DFT results

r²SCAN run on Ni4Ti3Sb4(101) slab (space group I-42m), outermost layer Sb, subsurface Ni, from the bulk band edges finished: electron affinity = 4.16 eV
r²SCAN with HSE06 band edges run on Zn2SiO4 (space group I-42d), Zn vacancy (remark: further charges may be stable) finished: emission FWHM at room temperature for electron capture in charge state -1 = 0.72 eV
r²SCAN+rVV10 with HSE06 band edges run on stannite-type SnHgCu2Te4, fluorine incorporated on the tellurium sublattice (remark: further charges may be stable) finished: charge-state transition level (+/−) referenced to the VBM = 0.34 eV, charge-state transition level (+/−) under the CBM = 0.04 eV
HSE06 run on AgC2N3 (space group Pnma), (011) surface, ending in CN2 over AgC, from the bulk band edges finished: electron affinity = 2.20 eV
r²SCAN with HSE06 band edges run on Pd3CaBa2O6 (space group Fmmm), palladium vacancy, site 16n at 0.16 0 0.15 (remark: further charges may be stable) finished: emission FWHM at room temperature for electron capture in charge state -1 = 0.47 eV
r²SCAN run on W5Nb(010) slab (space group Cmmm), outermost layer half a layer of NbW, subsurface 2 W finished: vacuum work function = 3.53 eV
r²SCAN with HSE06 band edges run on Sr2GaSbO6 (space group I4/m), O vacancy, site 4e at 0 0 0.25 (remark: further charges may be stable) finished: ZPL energy for hole capture by the +1 charge state = 2.37 eV, lattice relaxation energy for hole capture by the +1 charge state = 1.24 eV, ⟨ħω⟩ (h⁺ capture, initial q = +1) = 49 meV, lower limit on the Huang–Rhys factor for hole capture by a center of charge +1 = 25.1, classical activation energy for non-radiative capture of a hole by the defect with charge +1 = 0.26 eV, E_em (radiative h⁺ capture, initial charge +1) = 1.13 eV
HSE06 run on Rb2CrF5 (space group Pnma), (101) surface, ending in Rb over 2 F, from the bulk band edges finished: valence band maximum below the vacuum level = 6.79 eV